Computed values

[DFT-r2SCAN] W3Hf2RbN6 (#187): G = 109 GPa, Young's modulus (Y) = 285 GPa
[DFT-r2SCAN] AlFe11Y (#129): G = 51 GPa, Young's modulus (Y) = 135 GPa
[r²SCAN+rVV10] Ca2NaRbI6 (#162): G = 6 GPa, Young's modulus (Y) = 15 GPa
[r²SCAN+rVV10] Al4Sb2Te3 (#44): G = 22 GPa, Young's modulus (Y) = 55 GPa
[DFT-r2SCAN] RhTi3V4S14 (P3): G = 42 GPa, Young's modulus (Y) = 103 GPa
[DFT-r2SCAN] ZnRu4GeSi3 (#63): G = 81 GPa, Young's modulus (Y) = 216 GPa
[DFT-r2SCAN] Pt5RuNi6 (#123): G = 106 GPa, Young's modulus (Y) = 277 GPa
[r²SCAN+rVV10] Li2Ag8Pb5Mg5S20 (I-4): G = 33 GPa, Young's modulus (Y) = 85 GPa